{"formula": "rhombohedral PrRbS2", "sg": "R-3m", "xc": "r2SCAN+rVV10", "remark": "4f moments left out", "magnetization M [μB per atom]": 0.00}
{"formula": "tetragonal TlKF2", "sg": "P4/nmm", "xc": "rev-vdW-DF2", "magnetization M [μB per atom]": 0.00}
{"formula": "hexagonal Zr3B4S", "sg": "P-6m2", "xc": "DFT (r2SCAN)", "magnetization M [μB per atom]": 0.00}
{"formula": "orthorhombic ZnCdSb2", "sg": "Pca2_1", "xc": "DFT (r2SCAN)", "magnetization M [μB per atom]": 0.00}
{"formula": "monoclinic RuFeSi2", "sg": "P2_1", "xc": "DFT (r2SCAN)", "magnetization M [μB per atom]": 0.00}
{"formula": "Tl2Ca2O5", "sg": "Cmcm", "xc": "DFT (r2SCAN)", "magnetization M [μB per atom]": 0.00}
{"formula": "monoclinic Zr4MgN6", "sg": "C2", "xc": "hybrid DFT (HSE06)", "magnetization M [μB per atom]": 0.00}
{"formula": "monoclinic Pt4SrP6", "sg": "C2/c", "xc": "DFT (r2SCAN)", "magnetization M [μB per atom]": 0.00}
{"formula": "Cs2SrSiS4", "sg": "I-42m", "xc": "DFT (r2SCAN)", "magnetization M [μB per atom]": 0.00}
{"formula": "monoclinic TaDyPbSrO6", "sg": "P2_1/c", "xc": "DFT (r2SCAN)", "remark": "4f moments left out", "magnetization M [μB per atom]": 0.00}
{"formula": "hexagonal BeLiSb", "sg": "P6_3mc", "xc": "r2SCAN+rVV10", "magnetization M [μB per atom]": 0.00}
{"formula": "monoclinic Be3GePN5", "sg": "P2_1", "xc": "DFT (r2SCAN)", "magnetization M [μB per atom]": 0.00}
{"formula": "orthorhombic In3S4", "sg": "Cmmm", "xc": "DFT (r2SCAN)", "magnetization M [μB per atom]": 0.00}
{"formula": "orthorhombic InCaCsS3", "sg": "Cmcm", "xc": "vdW-DF3-opt2", "magnetization M [μB per atom]": 0.00}
{"formula": "orthorhombic TlAg2Na", "sg": "Pmma", "xc": "DFT (r2SCAN)", "magnetization M [μB per atom]": 0.00}
{"formula": "rhombohedral Sn2TeI2", "sg": "R-3m", "xc": "r2SCAN+rVV10", "magnetization M [μB per atom]": 0.00}
{"formula": "Mn2AlB4", "sg": "Immm", "xc": "DFT (r2SCAN)", "magnetization M [μB per atom]": 0.00}
{"formula": "orthorhombic TiAgTlTe3", "sg": "Cmcm", "xc": "DFT (r2SCAN)", "remark": "the magnetic order is undecided", "magnetization M [μB per atom]": 0.00}
{"formula": "orthorhombic SnIn3O6", "sg": "Cmc2_1", "xc": "DFT (r2SCAN)", "magnetization M [μB per atom]": 0.00}
{"formula": "HgB2Se2", "sg": "R-3m", "xc": "HSE06+D3", "magnetization M [μB per atom]": 0.00}
{"formula": "orthorhombic Ga4InZn3Cd2As5S5", "sg": "Pmm2", "xc": "DFT (r2SCAN)", "magnetization M [μB per atom]": 0.00}
{"formula": "cubic Pd3Zr3Sb4", "sg": "I-43d", "xc": "DFT (r2SCAN)", "magnetization M [μB per atom]": 0.00}
{"formula": "tetragonal GaN", "sg": "P4_2/mnm", "xc": "DFT (r2SCAN)", "magnetization M [μB per atom]": 0.00}
{"formula": "tetragonal Mg3CuO4", "sg": "I4/mmm", "xc": "r2SCAN+U", "magnetization M [μB per atom]": 0.00}
{"formula": "CuZnSe2", "sg": "R3m", "xc": "DFT (r2SCAN)", "magnetization M [μB per atom]": 0.00}
{"formula": "cubic Bi12Sn7Sr12K4", "sg": "P-43n", "xc": "r2SCAN+rVV10", "magnetization M [μB per atom]": 0.00}
{"formula": "tetragonal Al2Be2CSeS2", "sg": "P-4m2", "xc": "DFT (r2SCAN)", "magnetization M [μB per atom]": 0.00}
{"formula": "orthorhombic GaK3I6", "sg": "Cmc2_1", "xc": "DFT (r2SCAN)", "magnetization M [μB per atom]": 0.00}
{"formula": "orthorhombic GeSiSe3", "sg": "Imma", "xc": "DFT (r2SCAN)", "magnetization M [μB per atom]": 0.00}
{"formula": "monoclinic BeCs2GeTe4", "sg": "C2/c", "xc": "r2SCAN+rVV10", "magnetization M [μB per atom]": 0.00}
{"formula": "hexagonal PdCa9", "sg": "P6_3/mcm", "xc": "DFT (r2SCAN)", "remark": "the magnetic order is undecided", "magnetization M [μB per atom]": 0.00}
{"formula": "orthorhombic Mg2LiGeO3N", "sg": "Pmn2_1", "xc": "hybrid DFT (HSE06)", "magnetization M [μB per atom]": 0.00}